amorphous InGaZnO4 of low density (5.53 g/cm³), Zn atom (bonded to 4 O at 1.84 to 2.19 Å), defect-free, quenched sample 8 | r2SCAN (remark: such values missed their lab check; a learned potential made the glass) | ⁶⁷Zn quadrupole coupling constant (C_Q) -39.7 MHz | asymmetry parameter of the nuclear quadrupole interaction 0.73
a-In–Ga–Zn–O with cation ratio In:Ga:Zn = 1:1:2, Zn atom (bonded to 4 O; 3.95 Å from the defect) at interstitial H (charge +1; as a hydroxyl; nearest metals Zn at 2.6 Å, In at 2.6 Å, In at 2.8 Å, Zn at 2.8 Å and Ga at 3.0 Å) | r2SCAN (remark: such values missed their lab check; a learned potential made the glass) | ⁶⁷Zn quadrupole coupling constant (C_Q) -8.9 MHz | asymmetry parameter of the nuclear quadrupole interaction 0.46
a-In–Ga–Zn–O with cation ratio In:Ga:Zn = 1:3:6, Zn atom (bonded to 4 O; 3.71 Å from the defect) at interstitial H (charge -1; as H on metal; nearest metals Ga at 1.6 Å, Zn at 2.1 Å, In at 2.7 Å, Zn at 3.2 Å and Ga at 3.3 Å) | LAK on r2SCAN geometries (remark: such values missed their lab check; a learned potential made the glass; usually not the lowest form at this charge; includes a lasting rearrangement of the glass) | ⁶⁷Zn quadrupole coupling constant (C_Q) -23.9 MHz
amorphous InZnO_x (In/Zn = 1/1), Zn atom (bonded to 4 O; 2.89 Å from the defect) at interstitial H (charge -1; as H on metal; nearest metals Zn at 1.7 Å, Zn at 1.8 Å, In at 2.8 Å, Zn at 2.9 Å and Zn at 3.1 Å) | LAK on r2SCAN geometries (remark: such values missed their lab check; a learned potential made the glass; usually not the lowest form at this charge) | ⁶⁷Zn quadrupole coupling constant (C_Q) 15.9 MHz
a-In–Ga–Zn–O with cation ratio In:Ga:Zn = 2:1:1, Zn atom (bonded to 4 O at 1.96 to 2.12 Å), melt-quench model no. 6, without defects | r2SCAN (remark: such values missed their lab check; a learned potential made the glass) | ⁶⁷Zn quadrupole coupling constant (C_Q) -24.0 MHz | asymmetry parameter of the nuclear quadrupole interaction 0.66
a-In–Ga–Zn–O with cation ratio In:Ga:Zn = 1:3:2, Zn atom (bonded to 4 O at 1.85 to 2.04 Å), melt-quench model no. 4, without defects | HSE06 on r2SCAN geometries (remark: such values missed their lab check; a learned potential made the glass; the sign means little, as η is near 1) | ⁶⁷Zn quadrupole coupling constant (C_Q) -30.6 MHz
amorphous InZnO_x (In/Zn = 1/2), Zn atom (bonded to 4 O; 3.92 Å from the defect) at interstitial H (charge -1; as H on metal; nearest metals Zn at 1.7 Å, Zn at 1.8 Å, In at 2.1 Å, Zn at 3.1 Å and Zn at 3.7 Å) | LAK on r2SCAN geometries (remark: such values missed their lab check; a learned potential made the glass; usually not the lowest form at this charge) | ⁶⁷Zn quadrupole coupling constant (C_Q) -11.6 MHz
a-In–Ga–Zn–O with cation ratio In:Ga:Zn = 2:2:1, Zn atom (bonded to 4 O at 1.96 to 2.06 Å), melt-quench model no. 2, without defects | LAK on r2SCAN geometries (remark: such values missed their lab check; a learned potential made the glass) | ⁶⁷Zn quadrupole coupling constant (C_Q) 13.4 MHz
a-In–Ga–Zn–O with cation ratio In:Ga:Zn = 3:1:2, Zn atom (bonded to 4 O; 2.45 Å from the defect) at interstitial H (charge -1; as a hydroxyl; nearest metals Zn at 2.4 Å, Zn at 2.4 Å, Zn at 2.6 Å, In at 2.6 Å and In at 2.7 Å) | r2SCAN (remark: such values missed their lab check; a learned potential made the glass; it may ionize in a larger cell; metals trap two of the electrons, and in HSE06 such forms are almost never as stable as charge +1; the sign means little, as η is near 1) | ⁶⁷Zn quadrupole coupling constant (C_Q) 22.3 MHz | asymmetry parameter of the nuclear quadrupole interaction 0.90
a-In–Ga–Zn–O with cation ratio In:Ga:Zn = 2:1:2, Zn atom (bonded to 4 O at 1.95 to 2.07 Å), melt-quench model no. 3, without defects | LAK on r2SCAN geometries (remark: such values missed their lab check; a learned potential made the glass) | ⁶⁷Zn quadrupole coupling constant (C_Q) 26.9 MHz
amorphous InZnO_x (In/Zn = 1/5), Zn atom (bonded to 4 O at 1.90 to 2.02 Å), melt-quench model no. 2, without defects | r2SCAN (remark: such values missed their lab check; a learned potential made the glass) | ⁶⁷Zn quadrupole coupling constant (C_Q) 19.5 MHz | asymmetry parameter of the nuclear quadrupole interaction 0.49
amorphous InZnO_x (In/Zn = 1/3), Zn atom (with a share of the trapped electrons; neighbours O at 1.97, 1.99 and 2.14 Å; nearest metal Zn at 2.54 Å; 1.82 Å from the defect) at an O vacancy (charge 0; the missing O was bonded to 1 In and 3 Zn; nearest metals Zn at 1.4 Å, Zn at 1.8 Å, In at 2.0 Å, Zn at 2.5 Å and Zn at 3.1 Å) | HSE06 on r2SCAN geometries (remark: such values missed their lab check; a learned potential made the glass; the structure isn't a minimum in HSE06) | ⁶⁷Zn quadrupole coupling constant (C_Q) 16.9 MHz | asymmetry parameter of the nuclear quadrupole interaction 0.46
a-In–Ga–Zn–O with cation ratio In:Ga:Zn = 5:1:3, Zn atom (bonded to 4 O at 1.94 to 2.00 Å), melt-quench model no. 3, without defects | r2SCAN with semicore states (remark: such values missed their lab check; a learned potential made the glass) | ⁶⁷Zn quadrupole coupling constant (C_Q) 13.2 MHz
a-In–Ga–Zn–O with cation ratio In:Ga:Zn = 1:1:4, Zn atom (bonded to 4 O at 1.97 to 2.10 Å), melt-quench model no. 2, without defects | HSE06 on r2SCAN geometries (remark: such values missed their lab check; a learned potential made the glass) | ⁶⁷Zn quadrupole coupling constant (C_Q) 20.3 MHz